Computed values

Formula & Space group & System & Functional & Remark & IP [eV] \\
\hline
BaNiO3 & P63mc & (11-20) surface, 8.4 Å film & r2SCAN & - & 5.2 \\
BaAuBiSe3(010) surface & No. 11 & 4.2 Å thick film & WC & doubtful: the cells may differ in a second way, such as a distortion that only some of them made, so their differences needn't come from the stated change & 4.6 \\
Li4SrBi2(11-20) surface & No. 166 & 11.9 Å thick film & HSE12+SOC & - & 3.8 \\
K3InBr4(100) surface & No. 139 & 16.3 Å thick film & HSE03 & - & 4.9 \\